First-principles data

Pu₂O(AsO₄)₂ [C222₁]
functional: r2SCAN+U
electrons per atom (filled shells, As 4p): 1.1
band centre from the valence band top (filled shells, As 4p): -5.44 eV
electrons per atom (filled shells, O 2p): 4.8
band centre from the valence band top (filled shells, O 2p): -2.98 eV

TiRhGa [P-62m]
functional: DFT-r2SCAN
electrons per atom (filled shells, Ga 4p): 2.4
band centre from the Fermi level (filled shells, Ga 4p): -3.23 eV

MnFe [Cm]
functional: DFT-r2SCAN
electrons per atom (filled shells, Mn 3d): 5.7
band centre from the Fermi level (filled shells, Mn 3d): -2.66 eV
electrons per atom (filled shells, Fe 3d): 6.8
band centre from the Fermi level (filled shells, Fe 3d): -2.48 eV

Rb₂Ca₂AsP [P4mm]
functional: r2SCAN+rVV10
electrons per atom (filled shells, Rb 4p): 6.0
band centre from the valence band top (filled shells, Rb 4p): -11.60 eV
electrons per atom (filled shells, As 4s): 1.8
band centre from the valence band top (filled shells, As 4s): -8.62 eV
electrons per atom (filled shells, As 4p): 4.9
band centre from the valence band top (filled shells, As 4p): -0.48 eV

Co₄GeAs₃ [Pm]
functional: DFT-r2SCAN
electrons per atom (filled shells, As 4s): 1.6
band centre from the Fermi level (filled shells, As 4s): -12.17 eV
electrons per atom (filled shells, As 4p): 3.5
band centre from the Fermi level (filled shells, As 4p): -4.81 eV

Ca₂BiSbO₆ [P2₁/m]
functional: DFT-r2SCAN
electrons per atom (filled shells, Bi 6s): 1.7
band centre from the valence band top (filled shells, Bi 6s): -8.62 eV
electrons per atom (filled shells, Bi 6p): 1.3
band centre from the valence band top (filled shells, Bi 6p): -5.02 eV
electrons per atom (filled shells, Sb 5s): 0.7
band centre from the valence band top (filled shells, Sb 5s): -9.23 eV

V₃GaC [Cmcm]
functional: DFT-r2SCAN
electrons per atom (filled shells, C 2p): 3.3
band centre from the Fermi level (filled shells, C 2p): -4.52 eV

Sc3Ti [Pmm2]
functional: DFT-r2SCAN
electrons per atom (filled shells, Sc 3d): 1.9
band centre from the Fermi level (filled shells, Sc 3d): -0.91 eV
electrons per atom (filled shells, Ti 3d): 2.9
band centre from the Fermi level (filled shells, Ti 3d): -0.84 eV

C15 PrPt₂
functional: DFT-r2SCAN
electrons per atom (filled shells, Pr 5d): 2.2
band centre from the Fermi level (filled shells, Pr 5d): -3.21 eV
electrons per atom (filled shells, Pt 5d): 8.9
band centre from the Fermi level (filled shells, Pt 5d): -3.54 eV

Sc₅Ru₄Cu [P4/mmm]
functional: DFT-r2SCAN
electrons per atom (filled shells, Sc 3d): 1.8
band centre from the Fermi level (filled shells, Sc 3d): -1.90 eV
electrons per atom (filled shells, Ru 4d): 7.6
band centre from the Fermi level (filled shells, Ru 4d): -1.78 eV
electrons per atom (filled shells, Cu 3d): 9.7
band centre from the Fermi level (filled shells, Cu 3d): -3.42 eV

CaGeF₆ [R-3]
functional: DFT-r2SCAN
electrons per atom (filled shells, Ge 4s): 0.5
band centre from the valence band top (filled shells, Ge 4s): -6.19 eV
electrons per atom (filled shells, Ge 4p): 0.7
band centre from the valence band top (filled shells, Ge 4p): -3.46 eV
electrons per atom (filled shells, F 2p): 5.6
band centre from the valence band top (filled shells, F 2p): -1.30 eV

C₃₀H₃₀Dy₂N₂O₁₆ [P-1]
functional: r2SCAN+rVV10
electrons per atom (filled shells, C 2p): 2.6
band centre from the valence band top (filled shells, C 2p): -4.50 eV
electrons per atom (filled shells, O 2p): 4.7
band centre from the valence band top (filled shells, O 2p): -2.85 eV

SrSc₄Al₅ [P4/mmm]
functional: DFT-r2SCAN
electrons per atom (filled shells, Sc 3d): 2.0
band centre from the Fermi level (filled shells, Sc 3d): -1.84 eV
electrons per atom (filled shells, Al 3p): 2.4
band centre from the Fermi level (filled shells, Al 3p): -2.42 eV

YSc₄S₄ [C2/m]
functional: DFT-r2SCAN
electrons per atom (filled shells, Y 4d): 2.4
electrons per atom (filled shells, Sc 3d): 2.0
band centre from the Fermi level (filled shells, Sc 3d): -2.77 eV
electrons per atom (filled shells, S 3p): 4.7
band centre from the Fermi level (filled shells, S 3p): -5.63 eV

Cu₉Ag [Pmmm]
functional: DFT-r2SCAN
electrons per atom (filled shells, Cu 3d): 9.8
band centre from the Fermi level (filled shells, Cu 3d): -2.96 eV
electrons per atom (filled shells, Ag 4d): 9.8
band centre from the Fermi level (filled shells, Ag 4d): -5.30 eV

LuSbI₆ [C2]
functional: r2SCAN+rVV10
electrons per atom (filled shells, Lu 5d): 1.9
electrons per atom (filled shells, Lu 4f): 14
band centre from the valence band top (filled shells, Lu 4f): -4.57 eV
electrons per atom (filled shells, Sb 5s): 2.0
band centre from the valence band top (filled shells, Sb 5s): -8.02 eV
electrons per atom (filled shells, Sb 5p): 2.4

La6Co13Tl [I4/mcm]
functional: DFT-r2SCAN
electrons per atom (filled shells, La 5d): 2.3
band centre from the Fermi level (filled shells, La 5d): -1.58 eV
electrons per atom (filled shells, La 4f): 0.2
band centre from the Fermi level (filled shells, La 4f): -1.15 eV
electrons per atom (filled shells, Co 3d): 7.7
band centre from the Fermi level (filled shells, Co 3d): -2.64 eV

Sc₉Zr₄In₁₁ [Cmmm]
functional: DFT-r2SCAN
electrons per atom (filled shells, In 5p): 2.4
band centre from the Fermi level (filled shells, In 5p): -2.63 eV

BaSrRu₂O₈ [R-3]
functional: DFT-r2SCAN
electrons per atom (filled shells, Ba 5p): 5.9
band centre from the valence band top (filled shells, Ba 5p): -12.14 eV
electrons per atom (filled shells, Ru 4d): 5.4
band centre from the valence band top (filled shells, Ru 4d): -5.73 eV
electrons per atom (filled shells, O 2p): 4.8
band centre from the valence band top (filled shells, O 2p): -3.80 eV

Y₃Ni₄Al₂ [C2/m]
functional: DFT-r2SCAN
electrons per atom (filled shells, Y 4d): 2.1
band centre from the Fermi level (filled shells, Y 4d): -2.21 eV
electrons per atom (filled shells, Ni 3d): 8.9
band centre from the Fermi level (filled shells, Ni 3d): -1.99 eV
electrons per atom (filled shells, Al 3p): 2.5
band centre from the Fermi level (filled shells, Al 3p): -2.76 eV

La₂MgN [R3m]
functional: r2SCAN+rVV10
electrons per atom (filled shells, La 5d): 2.0
band centre from the Fermi level (filled shells, La 5d): -1.92 eV
electrons per atom (filled shells, La 4f): 0.2
band centre from the Fermi level (filled shells, La 4f): -1.93 eV
electrons per atom (filled shells, N 2p): 3.8
band centre from the Fermi level (filled shells, N 2p): -3.30 eV

Pt₇InB₂ [C222]
functional: DFT-r2SCAN
electrons per atom (filled shells, B 2p): 2.5
band centre from the Fermi level (filled shells, B 2p): -5.19 eV

CoNiPt₂ [P4/mmm]
functional: DFT-r2SCAN
electrons per atom (filled shells, Co 3d): 7.6
band centre from the Fermi level (filled shells, Co 3d): -2.74 eV
electrons per atom (filled shells, Ni 3d): 8.7
band centre from the Fermi level (filled shells, Ni 3d): -2.13 eV
electrons per atom (filled shells, Pt 5d): 9.0
band centre from the Fermi level (filled shells, Pt 5d): -3.73 eV

Zr₂IrZn₁₆ [R3m]
functional: DFT-r2SCAN
electrons per atom (filled shells, Zr 4d): 3.7
band centre from the Fermi level (filled shells, Zr 4d): -1.93 eV
electrons per atom (filled shells, Ir 5d): 8.5
band centre from the Fermi level (filled shells, Ir 5d): -2.66 eV
electrons per atom (filled shells, Zn 3d): 10
band centre from the Fermi level (filled shells, Zn 3d): -7.85 eV